Simulation summary

## the reaction Al(N(CH3)2)2* + IrCl(CO)3* → Al(N(CH3)2)2Cl* + Ir(CO)3* on Al/Ir-terminated IrAl(110)
RPBE//rev-vdW-DF2 results
remark: this method puts whole depositions too far uphill
ΔEr (each adsorbed species calculated separately): -1.03 eV

## elementary step AlCl4* → AlCl3* + Cl* at the Al/Ni-terminated (110) surface of NiAl
rev-vdW-DF2 results
remark: this method missed its lab check
forward activation barrier from the adsorbed reactant: 0.71 eV

## Si (silicon) (Fd-3m, #227), La interstitial at the 30° Shockley partial dislocation, Burgers vector 1/6⟨112⟩, line along ⟨110⟩, glide plane (111), core structure: glide set, with its core atoms paired along the line, one defect per 15.4 Å of line
HSE06 on r²SCAN geometries results
remark: not checked against measurements
lowest-formation-energy charge state in the dislocation core, EF at midgap: 1 e
stable q (bulk site, EF − EV = Eg/2): 1 e
charge transition level ε(+3/+2) at the dislocation core, relative to the bulk VBM: 0.34 eV
charge transition level ε(+2/+1) at the dislocation core, relative to the bulk VBM: 0.42 eV
charge transition level ε(+3/+1) in the bulk, relative to the VBM: 0.13 eV
charge transition level ε(+1/0) in the bulk, relative to the VBM: 0.67 eV

## Cu (copper) (Fm-3m, #225), adsorbed N* on the (111) facet, stepped (557) without reconstruction, close-packed A step with fourfold microfacet, 12.4 Å terrace width, 7.6 Å of step per N
DFT-PBEsol results
remark: not checked against measurements
step binding energy (most stable step site vs. most stable terrace site, positive if the step is favored): 0.69 eV
change in step line energy upon N segregation from the terrace to the step edge: -91 meV/Å
log10 of the step-to-terrace site occupancy ratio (most stable site of each, dilute Boltzmann estimate at 25 °C): 11.6
log10 of the step-to-terrace site occupancy ratio (most stable site of each, dilute Boltzmann estimate at 200 °C): 7.3
log10 of the step-to-terrace site occupancy ratio (most stable site of each, dilute Boltzmann estimate at 400 °C): 5.1

## In3Mg (Pm-3m, #221), geometry optimized at the r²SCAN level
DFT-HSE06 results
ρλ at constant λ: 9.45 ×10⁻¹⁶ Ω m²

## rearranged bare monoclinic HfO2(001) after replacement of 2.8 O/nm² with 2 F each, 1.05 nm^2 surface supercell
r²SCAN+rVV10 results
remark: from a provisional projection
arithmetic mean of the F-Hf ICOHP over added F atoms bonded to 2 Hf: -3.96 eV
ICOBI_avg (F–Hf) for added F with 2 F–Hf bonds: 0.40

## ZnInGaO4 (indium gallium zinc oxide) (R3m, #160), substitutional N impurity at the O site (N_O), ordered model, O site coordinated by 3 Ga and 1 Zn, charge state -1
PBEsol (partly with r²SCAN force constants) + T-matrix results
remark: not checked against measurements; the defect's scattering is probably a little low; a weak resonance can come from the cell's size; the real, disordered material conducts heat much less well
phonon-scattering resonance frequency f_res: 2.4 THz

## Li4Ba3Sb4 (Immm), r2SCAN structure, axes a < b < c
DFT-r2SCAN results
remark: without dispersion, so weakly bound layers or chains may lie too far apart; its Fermi surface is small, so slight doping could change this greatly; it has a gap, or nearly one, in some functional, so may be no metal
Sharvin conductance per unit area through the (001) plane: 0.00352 ×10¹⁵ S/m²
Sharvin conductance per unit area through the (100) plane: 0.0149 ×10¹⁵ S/m²
Sharvin conductance per unit area through the (010) plane: 0.0249 ×10¹⁵ S/m²
Sharvin conductance per unit area through the (110) plane: 0.0188 ×10¹⁵ S/m²
Sharvin conductance per unit area through the (101) plane: 0.0143 ×10¹⁵ S/m²
Sharvin conductance per unit area through the (011) plane: 0.0226 ×10¹⁵ S/m²

## zinc-blende GeSi, substitutional Nb impurity at the Ge site (Nb_Ge), ordered configuration, -1 charge state, 2 unpaired spins, carrier scattering excluded
r²SCAN + T-matrix and Boltzmann transport results
remark: this method missed its lab check on dopants that give free carriers; leaves out scattering by the defect's spin or reorientation; the real, disordered material conducts heat much less well
κph (T = 300 K, n_def = 1 × 10¹⁷ cm⁻³): 127 W m-1 K-1
kL (300 K, defect conc. 1e18 cm⁻³): 123 W m-1 K-1
kL (300 K, defect conc. 1e19 cm⁻³): 98.8 W m-1 K-1
lattice heat conductivity for 1 × 10²⁰ defects per cubic centimetre at room temperature: 49.3 W m-1 K-1
300 K lattice thermal conductivity at a defect density of 1E21 cm-3: 17.6 W m-1 K-1

## Si–Cl bond cleavage in Si(OH)3-Cl via acid hydrolysis with H3O⁺ in water, with 3 extra explicit water molecules and 1 M etchant, via an associative route
ωB97M-V/C-PCM//B3LYP-D4 results
remark: this method missed its lab check; the change with temperature is unreliable; probably too high, as the hydronium must stay beside the bond
log10 k (Eyring, per bond, k in s⁻¹, 80 °C, 1 M etchant): 0.7
log10 k (Eyring, per bond, k in s⁻¹, 160 °C, 1 M etchant): 1.0

## Ta on the Si site at the (112)[1-10] symmetric tilt grain boundary in C11b MoSi2, one impurity atom per 0.82 nm²
RPBE results
remark: not checked against measurements
Rice-Wang change in cleavage work per impurity atom (negative when embrittling), impurity left in place on cleavage: 0.67 eV

## tetragonal (P42/nmc) HfO2 with Mg on 3.12% of the cation sites and compensating vacancies on 1.56% of the O sites, clamped to the polar phase's (111) plane at +3% biaxial strain, in its own lowest orientation, one quasi-random Hf31MgO63 cell
r²SCAN+rVV10 results
remark: this method missed its lab check; the tetragonal cell is distorted, and is tetragonal only on average
relative energy (polar Pca2_1 film = 0): 4.7 meV per formula unit

## substrate-free Hf0.5Zr0.5O2 film 4 cation layers thick, cut parallel to the (112) plane of the tetragonal P42/nmc crystal, orientation given in the axes of a 3.6 × 3.6 × 5.2 Å cell, Hf planes alternating with Zr planes, both faces clean
HSE06 on r²SCAN+rVV10 geometries results
remark: not checked against measurements; the film left that phase as it relaxed, and what it became depends on the search; the k-mesh can miss a band edge
average ionization potential of the two surfaces: 6.40 eV
electron affinity averaged over both surfaces: 1.54 eV
calculated band gap (counting any surface states): 4.86 eV

## gas-phase reaction SiMe3(NiPr2) → SiMe3 + NiPr2
PBE0-D3(BJ) results
r(Si-N), leaving ligand, reactant geometry: 1.735 Å
cumulative Wiberg-Mayer bond order of the leaving ligand to the remaining fragment: 0.86
relaxed bond stiffness (inverse compliance) of the bond being cleaved: 390 N/m
QTAIM charge of the leaving ligand in the reactant: -0.78 e
vertical electronic dissociation energy (unrelaxed fragments): 397 kJ/mol

## wurtzite ZnO with 8.33% Ca on the cation sublattice, (0001) film, -2% biaxial strain, one Zn44Ca4O48 SQS
DFT-PBEsol results
remark: not checked against measurements
lattice parameter a: 3.207 Å
unit-cell dimension along the c axis: 5.347 Å

## cubic diamond (carbon), diffusion of interstitial Mg, path: the lowest for long-range travel, charge +2
DFT-r2SCAN results
remark: this method missed its lab check
Em(ΔV/V0 = -1.5%, hydrostatic strain): 2.090 eV
Em(ΔV/V0 = +1.5%, hydrostatic strain): 1.975 eV
migration energy at -2% biaxial strain in the (001) plane for the most favorable orientation: 2.163 eV
migration energy at +2% biaxial strain in the (001) plane for the most favorable orientation: 1.891 eV
lowest migration barrier over all orientations with uniaxial stress along [110] giving -1% strain: 1.920 eV
lowest migration barrier over all orientations with uniaxial stress along [110] giving +1% strain: 1.857 eV

## GaSb (gallium antimonide), substitutional In impurity at the Ga site (In_Ga), charge state q = 0
HSE06 (partly with r²SCAN force constants) + T-matrix and Boltzmann transport results
remark: the same calculation in r2SCAN missed its lab check
defect density threshold for 10% suppression of κph at room temperature: 2.1e+19 cm⁻³
defect density threshold for 50% suppression of κph at room temperature: 4.5e+20 cm⁻³

## aqueous HCN, singlet, protonated at C; ligand, in any protonation state: cyanide
B3LYP-D4/C-PCM with 12 explicit outer waters results
average number of solute–outer water hydrogen bonds with the solute as donor: 1
average number of HBs accepted from the outer solvating waters: 1

## carbon-bridged OSG (SiCOH) with bridging CH2:O = 1:3 (model Si32C16O48H32), one Ar atom, energetically preferred site in one glass model, centered 2.8 Å from the nearest atom of the unperturbed network, closest approach Ar–H at 2.83 Å, guest at rest
r²SCAN+rVV10 results
remark: the glass is a bond-switching model
largest harmonic wavenumber of the guest species with the host immobilized: 40 cm⁻¹
2nd highest harmonic normal-mode frequency of the gas species with the glass network fixed: 20 cm⁻¹

## gaseous WCl4
ωB97M-V//PBE0-D3(BJ) results
energy of the broken-symmetry singlet relative to the triplet: 29.9 kJ/mol

## the transition state of the gas-phase protolysis GeH4 + N2H4 → GeH3NHNH2 + H2, singlet path
ωB97X-D3(BJ) results
imag. freq. (abs. value): 1384 cm⁻¹
d(Ge–H) of the additional bond between the reactants: 2.12 Å
Ge–H Mayer BO (additional inter-reactant bond): 0.13
total Hirshfeld charge of the reactant 1 fragment: -0.15 e

## one He atom on free-standing monolayer 1H-MoS2 with one Mo vacancy
r²SCAN+rVV10 results
zero-point energy shift of the penetration transition state relative to the free-gas limit: 0.074 eV

## gaseous SbCl4, name: antimony tetrachloride
ωB97M-V//ωB97X-D3(BJ) results
Cl 3p contribution to the orbital from which the electron is removed in vertical ionisation: 60 %
Sb 5s contribution to the orbital from which the electron is removed in vertical ionisation: 24 %
Sb 5p contribution to the orbital from which the electron is removed in vertical ionisation: 13 %
rms radius of the hole orbital for vertical ionization: 2.3 Å

## CH2C(CH2)NC* → CH2CCH2* + CN* over Ni-terminated δ-Ni2Si (100) (b < a < c)
r²SCAN+rVV10//rev-vdW-DF2 results
remark: the same calculation in rev-vdW-DF2 missed its lab check
forward activation barrier from the adsorbed reactant: 1.46 eV

## dissociation of adsorbed MoO2Br2 into adsorbed MoO2Br and Br on CH3-precovered Mo(110) (7.1 CH3 per nm²), cell cross-section 1.12 nm^2
r²SCAN+rVV10//rev-vdW-DF2 results
remark: the same calculation in rev-vdW-DF2 missed its lab check on clean surfaces' barriers; only an estimate, as no saddle converged
forward activation barrier from the adsorbed reactant: 0.67 eV
energy of the activated complex relative to the reactant in the gas phase: -3.07 eV
change in transition-state energy from the clean surface, with both energies relative to the gas: 2.68 eV

## aqueous cleavage of the Si-O bond of Si(OSiH3)(OH)2-OSiH3 (a cluster model of SiO2) by water (helped by NH4⁺), explicit solvation by 3 further H2O, 1 mol dm⁻³ etchant, associative mechanism as an alternative to the lowest route found
LC-ωPBE-D3(BJ)/SMD//B3LYP-D4 results
remark: this method missed its lab check
ΔG‡(25 °C, largest rise from reactants or any earlier minimum): 91.4 kJ/mol

## amorphous SiO2 with 4.1 OH/nm², reaction O-H* + Ru(acac)2(CO)2 → O-Ru(acac)(CO)2* + Hacac (Ru(acac)2(CO)2 = bis(acetylacetonato)dicarbonylruthenium), simulation cell cross-section 1.45 nm²
optB88-vdW//r²SCAN+rVV10 results
remark: r2SCAN+rVV10 missed its lab check on barriers; an approximate top, which may be no true saddle; crowded by its periodic images; one patch of a glass that a learned potential made; the saddle may be that of another motion; the slab has a lower form
activation energy Ea referenced to the adsorbed state: 1.03 eV
ETS − E(separated reactants): -0.52 eV

## reaction ScCp3* → Sc(cyclo[CCHCHCHCH])Cp2* + H* on Al/Sc-terminated Al3Sc(111)
harmonic transition-state theory on r²SCAN+rVV10//rev-vdW-DF2 results
remark: the same calculation in rev-vdW-DF2 missed its lab check on barriers; the surface itself rearranges; a lower path, on which other bonds change too, may exist
base-10 logarithm of the per-site reverse rate constant in s⁻¹ at 300 °C and unit coverages: -3.9

## one Mo atom on free-standing pristine monolayer 1H-WSe2, at 6% biaxial tension, where it lands, in a periodic sheet of 81 atoms
HSE06+rVV10 on r²SCAN+rVV10 geometries results
remark: the spin state depends on the k-mesh
highest occupied level relative to vacuum on the atom side: -4.53 eV
E_LUMO vs. vacuum level on the side with the atom: -4.19 eV

## the gas-phase ion-pair formation e⁻ + GeMe3(OH) → GeMe3⁺ + OH⁻ + e⁻
ωB97M-V//ωB97X-D3(BJ) results
remark: not checked against measurements
thermochemical threshold Eth(0 K): 9.07 eV

## WCl6/fluorinated α-Al2O3(0001) (15.3 bridging F nm⁻²), non-dissociative adsorption, θ = 0.73 nm⁻²
ωB97M-V//r²SCAN+rVV10 results
remark: not checked against measurements
adsorption energy (negative if bound): -0.41 eV

## bare α-MoO3(010), ligand transfer O* + BBr3 → O-BBr2* + Br*, which hands Br to a top Mo atom (originally bonded to 6 O), 1.29 nm² cell
r²SCAN+rVV10 results
remark: the slab may be too thin
length of the Br–Mo bond formed in the reaction, in the product geometry: 2.52 Å
length of the B–O bond formed in the reaction, in the product geometry: 1.35 Å